Sc2InAlN4 (Pmm2) | DFT (PBEsol) | ΔH_f: -1.23 eV/atom
BaSrMgS₂I₂ (I4mm, no. 107) | MS2 | ΔH_f: -1.96 eV/atom
In₂SnO₅ (Cmcm, no. 63) | HSE06 hybrid DFT | ΔH_f: -1.61 eV/atom
TiP2O6F2 (P-3m1) | SevenNet-l3i5+D3(BJ) (machine-learned potential) | ΔH_f: -2.60 eV/atom